rhombohedral BaTiO₃, substitutional molybdenum impurity at the barium site (Mo_Ba) by r2SCAN (remark: this charge state isn't settled) → nearest-neighbor Mo-O distance (charge state +1) 1.98 Å, Mo off-site displacement, q = +1 0.92 Å, nearest-neighbor Mo-O distance (charge state -2) 2.01 Å, Mo off-site displacement, q = -2 1.30 Å
rutile TiO₂, molybdenum interstitial (Moᵢ) by HSE06 (remark: the guest may have taken a host atom's site) → nearest-neighbor Mo-O distance (charge state +4) 1.81 Å